At the optB88-vdW level, the point defect Sn_Al in Al2BRh6 [No. 225] (1 in 8) (remark: doubtful: it includes the strain energy of another functional's geometry) shows a ΔE_sub of 1.12 eV.
At the r2SCAN+D3(BJ) level, the point defect Y_Sr in P6Pt4Sr [No. 15] (1 in 4) shows a ΔE_sub of 0.05 eV.
At the HSE06+D3(BJ) level, the point defect Ti_Nb (site 2 of 2) in niobium trisulfide-I (1 in 8) (remark: doubtful: the cell isn't fully relaxed) shows a ΔE_sub of -0.35 eV.
According to r2SCAN+D3(BJ), the point defect S_O in Ba2BiO6Os [No. 148] (1 in 18) (remark: not the ground state; doubtful: it includes the strain energy of another functional's geometry) has a ΔE_sub of 2.44 eV.
At the DFT (r2SCAN) level, the point defect Ge_P (8-fold site) in CsP3Zn4 [No. 123] (1 in 12) shows a ΔE_sub of 1.16 eV.
At the hybrid DFT (HSE06) level, Hf substituting for Zr (next to 12 Zn and 4 Zr) in ScZr3Zn8 [P3m1] (1 in 9) (remark: doubtful: it includes the strain energy of another functional's geometry) shows a ΔE_sub of 0.25 eV.
According to r2SCAN+SOC, the point defect Se_As in AgAsS [No. 62] (1 in 8) (remark: doubtful: it includes the strain energy of another functional's geometry) has a ΔE_sub of 0.81 eV.
At the PET-OMAD-S (machine-learned potential) level, the point defect Sn_Ir in Hf2IrNZr [No. 63] (1 in 6) shows a ΔE_sub of 1.09 eV.
At the r2SCAN+SOC level, Mg substituting for Ti in Ti3AuC [Pm-3m] (1 in 21) (remark: doubtful: it includes the strain energy of another functional's geometry) shows a ΔE_sub of 1.28 eV.
At the hybrid DFT (HSE06) level, vanadium incorporated on the titanium sublattice (site 1 of 3) in Sn2Ti5 [No. 12] (1 in 20) (remark: doubtful) shows a ΔE_sub of -1.48 eV.
According to DFT (r2SCAN), Zr substituting for Y in YCu2O4 [I41/a] (1 in 4) has a ΔE_sub of -0.59 eV.
At the DFT-PBEsol level, the point defect Ge_Ga in Ga2LaZn5 [No. 71] (1 in 8) shows a ΔE_sub of 0.13 eV.
At the DFT-PBEsol level, Lu substituting for Ru in hcp Ru [P63/mmc] (1 in 36) shows a ΔE_sub of 0.88 eV.
At the r2SCAN+SOC level, the point defect Bi_Sn in AgAu7In2Sn2 [No. 12] (1 in 4) (remark: doubtful: it includes the strain energy of another functional's geometry) shows a ΔE_sub of 0.32 eV.
According to rMS-RPBEl, the point defect Re_Bi (6-fold site) in bismuth dioxide [No. 2] (1 in 12) (remark: doubtful: it includes the strain energy of another functional's geometry) has a ΔE_sub of -3.16 eV.
According to AM05, the point defect Co_Ga in silver gallium telluride [No. 122] (1 in 8) (remark: doubtful: it includes the strain energy of another functional's geometry) has a ΔE_sub of 2.29 eV.